DFT results

Crystal & Space group & Case & Functional & tin donor binding energy below the conduction band edge with the HSE06 hybrid functional [eV] & Defect acceptor charge transition level (CTL) relative to E$_V$ from the HSE06 hybrid functional [eV] & HSE06 depth of the defect's deepest level from the nearer band edge [eV] \\
\hline
ScAlSe3 & Pnma & Sn on Al's site & the study of a defect in HSE06 (with r2SCAN's lattice and size correction) & 1.02 & 1.64 & 1.02 \\
chalcopyrite AgAlS$_2$ & - & Sn$_\text{Al}$ defect & the study of a defect in HSE06 (with r2SCAN's lattice and size correction) & 1.05 & 2.33 & 1.05 \\
ScGaS$_3$ & Pnma & Sn$_\text{Sc}$ defect & the study of a defect in HSE06 (with r2SCAN's lattice and size correction) & 1.10 & 2.12 & 1.10 \\
Mg$_3$ScN$_3$ & P6$_3$/mmc & Sn$_\text{Sc}$ defect & the study of a defect in HSE06 (with r2SCAN's lattice and size correction) & 0.46 & 2.72 & 0.46 \\